fcc-Cu(111)/rs-TiN(111)/fcc-Cu(111) with an Ti-terminated, 7-atomic-layer TiN film, listed from the bottom up, matched at 13:9:13 surface cells, strained by up to 1%, each crystal's close-packed rows turned from the last one's by 14° then 14°, the two leads aligned by GGA-PBEsol (remark: the same calculation in r2SCAN missed its lab check; an idealized interface) => work of adhesion (between the TiN and the upper Cu) 3.89 J/m²